First-principles data

| formula | symmetry | case | theory | remark | result |
|---|---|---|---|---|---|
| atomic B adlayer on Ir(100) | - | A = 1.19 nm² | rev-vdW-DF2 | - | work function Φ at 0.8 nm⁻² 5.84 eV; average Bader charge per adsorbate at a coverage of 0.8 nm⁻² 0.20 e; work function Φ at 2.5 nm⁻² 5.90 eV; average Bader charge per adsorbate at a coverage of 2.5 nm⁻² 0.20 e; work function Φ at 5.0 nm⁻² 5.85 eV; average Bader charge per adsorbate at a coverage of 5.0 nm⁻² 0.20 e |
| amorphous In-Ga-Zn-O (In:Ga:Zn = 2:1:3) | - | Zn atom (bonded to 3 O; to 4 O without the defect; 1.88 Å from the defect) at an O vacancy (charge 0; the missing O was bonded to 2 In, 1 Ga and 1 Zn; nearest metals In at 1.7 Å, Zn at 1.9 Å, Ga at 2.1 Å, In at 2.7 Å and Zn at 3.7 Å) | r2SCAN | such values missed their lab check; a learned potential made the glass | ⁶⁷Zn NQCC (C_Q) 21.2 MHz; electric-field-gradient (EFG) asymmetry η 0.79 |
| wurtzite GaN | P63mc | Zn on Ga's site next to a vacancy of N, net spin 1 μB at charge +1 and 0 μB at charge 0 | r2SCAN | one charge is never the lowest (negative U); such energies were too low in their lab check | vertical optical emission energy, conduction band to defect, charge +1 before capture 1.18 eV; vertical photoionization energy for hole emission from charge state +1 1.19 eV |
| ZnSe (F-43m) with P on 3.12% of the Se sites (6.9×10²⁰ cm⁻³) | - | periodic array of neutral dopants, at the undoped r2SCAN lattice, no spin-orbit coupling | TASK on r2SCAN geometries | the same calculation in HSE06 missed its lab check | upward shift of the absorption onset energy 0.193 eV; hole Drude effective mass 0.714 m0; bare plasma frequency ω_p 1.15 eV |